Formula & Space group & System & Method & Remark & Work function φ [eV] \\
\hline
TaSe₂ (tantalum diselenide) & - & P-on-Se substitution in a sheet, 1 out of 24 & r²SCAN & - & 5.56 \\
Cd1 La1 & - & (110) film, ≈11-Å-thick layer & LDA & - & 3.15 \\
BC8 tin(110) surface & - & 11.2 Å thick hydrogen-passivated film & GGA-PBE & - & 4.40 \\
rhombohedral C1 O1 V2(112̄0) surface & R3̄m & 4.4 Å slab & GGA-PBEsol & - & 4.06 \\
rock-salt tin antimonide(001) surface & - & 12.4 Å slab & GGA-PBE & - & 4.54 \\
orthorhombic CrB₄ (chromium tetraboride) & Immm & (110) face, 9.7 Å slab & LDA & doubtful & 5.46 \\
hexagonal Au1 Sn1 Y1(101̄0) surface & P6₃mc & 16.3 Å slab & r²SCAN & - & 4.58 \\
ZrB₂ (zirconium diboride) & - & (11-20) film, thickness ~8 Å, Ti replacing the outermost Zr atoms & rev-vdW-DF2 & - & 4.81 \\
monoclinic N3 Ti2 Zr1(100) surface & C2/m & 13.0 Å slab & r²SCAN & - & 2.31 \\
tetragonal Ag1 Al1 Ni1(110) surface & I4mm & 6.4 Å slab & optB88-vdW & - & 4.55 \\
tetragonal Lu1 Ni4 P2(001) surface & P4₂/mnm & 5.3 Å slab & r²SCAN & - & 4.22 \\
NiSi & - & (001) film, about 14 Å thick, with Co for the outermost Ni & PBE+rVV10L & - & 4.59 \\
RhGe (rhodium germanide) & - & (100) film, ≈9-Å-thick layer & r²SCAN & - & 4.71 \\
Zr4CAs4 & I4/mmm & (100) surface, 7.0 Å film & GGA-PBE & - & 4.23 \\
B2 CoFe(110) surface & - & 11.9 Å slab & GGA-PBE & - & 4.85 \\
B1 Ca1 Ge1 P1 & - & (100) film, ~8 Å thick, indexed on the ordered crystal's axes & r²SCAN & - & 3.73 \\
Te (tellurium) & - & (100) film, thickness ~11 Å, Se replacing the outermost Te atoms & GGA-PBEsol & doubtful & 5.01 \\
CoNiGeSi & Pmn21 & (010) surface, 5.3 Å film & GGA-PBE & - & 4.55 \\
tetragonal Nb1 O4 Ti1(100) surface & I4̄m2 & 5.9 Å slab & GGA-PBEsol & - & 3.74 \\
InVC2 & P63mc & (10-10) surface, 11.8 Å film & optB88-vdW & - & 4.92 \\
tetragonal Al1 Ni1 Ru1 Ta1(110) surface & P4mm & 8.6 Å slab & GGA-PBEsol & - & 4.51 \\
HfTiSi4 & Amm2 & (010) surface, 5.4 Å film & LDA & - & 4.46 \\
RuPd2NiGe2 & P-4m2 & (001) surface, 19.5 Å film & r²SCAN & - & 4.65 \\
hexagonal Au1 Ga1 Sc1(112̄0) surface & P6₃mc & 4.4 Å slab & GGA-PBE & - & 4.18 \\